Computed values

Crystal	System	Theory	Remark	C 1s BE shift (ref. C bound to H and 2 C in Hacac vapor) [eV]
α-cristobalite SiO2(101) with 2.4 OSiMe3 and 2.4 OH per nm²	C atom (in C5H8O2; bonded to H and 2 C) of reacted acetylacetone (enol) (turned into C6H11O2 (with CH3 from the slab, on Si)), coverage 0.61 per nm²	PBEsol ΔSCF on r²SCAN+rVV10 geometries	not checked against measurements; one of several forms of this termination; other products may be lower	-1.78